Calculated properties

Sr₂PtZn₄Ge₃ (P4̄m2, #115) was studied in r2SCAN meta-GGA, where its main component V_zz of the EFG tensor at Sr equals 0.98 ×10²¹ V/m², its main component V_zz of the EFG tensor at Pt equals 13.9 ×10²¹ V/m² and its η_Q(Pt) equals 0.00. Within r2SCAN meta-GGA, Nb₃Co₃Ir₂ (Pmmm, #47) is found to have a main component V_zz of the EFG tensor at Ir of 6.25 ×10²¹ V/m², a η_Q(Ir) of 0.80, an unsigned quadrupole coupling constant (QCC) of Ir of 123 MHz and a highest NQR transition frequency for Ir of 68.0 MHz. NiIrSi (Pnma, #62) was studied in r2SCAN meta-GGA, where its main component V_zz of the EFG tensor at Ir equals 9.82 ×10²¹ V/m² and its η_Q(Ir) equals 0.15. Within r2SCAN meta-GGA, Mg₂Ir₂Al₃ (C2/m, #12) is found to have a main component V_zz of the EFG tensor at Ir of -22.6 ×10²¹ V/m² and a η_Q(Ir) of 0.36. Within r2SCAN meta-GGA, SrIrO4 (Cmc21) is found to have a main component V_zz of the EFG tensor at Ir of -20.6 ×10²¹ V/m² and a η_Q(Ir) of 0.89. Zr₅Fe₂Pt (I4/mcm, #140) was studied in r2SCAN meta-GGA, where its main component V_zz of the EFG tensor at Pt equals 3.82 ×10²¹ V/m² and its η_Q(Pt) equals 0.00. Within r2SCAN meta-GGA, BaLaGe (Cmcm, #63) is found to have a main component V_zz of the EFG tensor at Ba of -7.77 ×10²¹ V/m², a η_Q(Ba) of 0.53, an unsigned quadrupole coupling constant (QCC) of Ba of 44.3 MHz and a highest NQR transition frequency for Ba of 23.2 MHz. Within r2SCAN meta-GGA, EuPt₄Ag (F4̄3m, #216) is found to have a main component V_zz of the EFG tensor at Pt of -20.8 ×10²¹ V/m² and a η_Q(Pt) of 0.00.